Simulation summary

compound  symmetry  method  ΔEf [eV/atom]
Hg3 Mg2 S4 Te1  No. 160  hybrid DFT (HSE06)  -0.64